DFT results

Formula; System; Theory; Remark; Result
hydroxylated (0001) surface of α-quartz SiO₂ with 9.7 geminal Si-OH groups per nm²; "etch step (*O)SiF3 + H2S(g) → *OH + SiF3(SH)(g) (H2S breaking the last Si-O back bond; once the site has reacted with 1 HF), cell area 1.44 nm²"; r2SCAN+rVV10; not checked against measurements; "reactant adsorption energy (negative if bound) -0.45 eV; ΣE(isolated products) − ΣE(isolated reactants) 0.72 eV; ΔE_rxn from isolated reactants to adsorbed products (before desorption) 0.22 eV; desorption energy E_des of the volatile product 0.50 eV"
Si0.5Ge0.5(100)-(2×1), with one Cl on each dimer atom; "etch step (*Ge)(*Si)GeCl2 + HCl(g) → (*Si)GeCl3 + *GeH (HCl breaking the Ge-Ge back bond; once the site has reacted with 1 Cl2), at the Ge that starts bonded to Cl at 2.18, Cl at 2.27, Si at 2.44 and Ge at 2.52 Å, whose 2.52 Å bond breaks, 1.22 nm² cell"; HSE06-D3(BJ)//r2SCAN+rVV10; "not checked against measurements; includes the strain of a crowded layer; one random arrangement of the alloy"; "reactant adsorption energy (negative if bound) -0.17 eV; product energy relative to the separated reactants -0.30 eV"
2×1-reconstructed Si(001), otherwise H-terminated; reaction GeH4(g) → GeH3* + H* (dissociative adsorption) at the two atoms of one dimer (bare Si and bare Si), 2.36 nm² supercell; HSE06-D3(BJ)//r2SCAN+rVV10 with a ωB97M-V cluster correction; not checked against measurements; "adsorption energy before reaction (negative if bound) -0.38 eV; reaction energy from separated reactants to product -2.57 eV"
monoclinic HfO₂(1̄11) with hydroxyl coverages of 2.3 OH/nm² (terminal) and 2.3 OH/nm² (bridging); reaction O-H* + Hf(MeCp)2Me(OMe) → O-Hf(MeCp)2Me* + MeOH (first ligand exchange), 1.31 nm² supercell; HSE06-D3(BJ)//r2SCAN+rVV10; not checked against measurements; "adsorption energy before reaction (negative if bound) -1.85 eV; energy change on going from the separated reactants to the separated products -1.32 eV; energy of reaction from isolated reactants to adsorbed products, before any product desorbs -1.54 eV; desorption energy E_des (gaseous product) 0.22 eV"
otherwise H-terminated GaN(0001) with one Mg atom substituted at the nearest equivalent top-layer site not bonded to the reaction site; "reaction NH3(g) + CH3* → NH2* + CH4(g) (exchange with a surface group; the molecule's H atom bonds to the surface group's C atom, and the rest of the molecule stays on the surface) at a surface Ga atom, H-covered to 0.75 monolayer, next to an H-covered Ga, 1.05 nm² periodic surface cell"; HSE06-D3(BJ)//r2SCAN+rVV10; "not checked against measurements; other bonds change too; the surface rearranged as it relaxed"; "adsorption energy before reaction (negative if bound) -0.60 eV; energy change on going from the separated reactants to the separated products -0.48 eV; energy of reaction from isolated reactants to adsorbed products, before any product desorbs -0.70 eV; desorption energy E_des (gaseous product) 0.22 eV"
β-Si₃N₄ (101̄0) surface with NH₂ and NH densities of 4.5 and 4.5 nm⁻², respectively; reaction N-H* + SiMe3(NMe2) → N-SiMe3* + HNMe2 (first ligand exchange), 1.32 nm² supercell; HSE06-D3(BJ)//r2SCAN+rVV10; not checked against measurements; "adsorption energy before reaction (negative if bound) -0.80 eV; energy change on going from the separated reactants to the separated products -0.16 eV; energy of the separated products relative to the separated reactants, at the best site found -0.28 eV; energy of reaction from isolated reactants to adsorbed products, before any product desorbs -0.65 eV; desorption energy E_des (gaseous product) 0.49 eV"
6-coordinate surface site on α-AlF₃(011̄2); ligand transfer F* + GeCl4 → Cl* + GeFCl3, which hands Cl to a top Al atom (originally bonded to 6 F), 1.92 nm² supercell; r2SCAN+rVV10; not checked against measurements; "adsorption energy before reaction (negative if bound) -0.73 eV; energy change of reaction, separated reactants to products after desorption 0.43 eV; energy of reaction from the isolated reactants to the adsorbed products, without desorption -0.95 eV; desorption energy of the product molecule 1.38 eV"